| Crystal | Space group | Case | Functional | Remark | Result |
|---|---|---|---|---|---|
| ordered Mg0.25Hg0.75Te | I-42m, tetragonal | - | r²SCAN+rVV10 | - | magnetic moment 0.00 Bohr magnetons per atom |
| ScZnTlSe3 | P6_3mc, hexagonal | - | HSE06 | - | ΔEf -1.21 eV atom⁻¹ |
| fresnoite-type V3Rb2O8 | - | - | r²SCAN+U | - | modulus of rigidity 21 GPa; Young's modulus (Y) 55 GPa |
| (110) half-Heusler NiMgSb surface | - | - | r²SCAN | on (110), next to Ni | r2SCAN dissociative adsorption energy of H2 (adjacent fragments) -0.54 eV |
| BeZnS2 | R3m, rhombohedral | - | r²SCANh | - | magnetic moment 0.00 Bohr magnetons per atom |
| MgV4O10 | P-1 | - | r²SCAN+U | - | calculated band gap 1.14 eV |
| Ni(NO3)2 | P21/c | - | r²SCAN+U+rVV10 | - | B0 48 GPa |
| YCuI4 | C2/m | (100) surface | r²SCAN+D4 | - | specific surface energy 0.12 J m-2 |
| Ta4PdS8 | P6_3/mmc, hexagonal | - | r²SCAN | - | largest atomic magnetic moment 0.45 Bohr magnetons; magnetization 0.06 T; magnitude of the spin polarization at the Fermi level 2 %; E(lowest non-FM order) − E(FM) 8 meV per magnetic atom |
| (100) Sn2Zn2Sb3As surface | C2, monoclinic | - | r²SCAN+rVV10 | - | specific surface energy 0.69 J m-2 |
| (100) ordered Ba0.5Sr1.5Ge surface | P2_1/m, monoclinic | - | r²SCAN | - | IP 1.86 eV |
| NiSeO4 | Cmcm | (112) surface | r²SCAN+U | - | IP 8.04 eV |
| ScZrFe2GeSi | Pmma | - | r²SCAN | - | B0 126 GPa |
| AlSr2O3I | P4/nmm, tetragonal | - | r²SCAN+rVV10 | - | crystal density 5.12 g/cm3; signed distance to the hull of all other phases (positive above) 32 meV/atom; cohesion energy 5.47 eV atom⁻¹ |
| WSnTiO7 | P2_1/c, monoclinic | - | r²SCAN+rVV10 | - | crystal density 6.73 g/cm3; cohesion energy 6.16 eV atom⁻¹ |
| Al2Ru2YB | P4/mmm, tetragonal | - | r²SCAN | - | crystal density 6.23 g/cm3; signed distance to the hull of all other phases (positive above) 3 meV/atom; cohesion energy 5.71 eV atom⁻¹; electronic density of states at the Fermi level N(EF) 0.39 per eV per atom |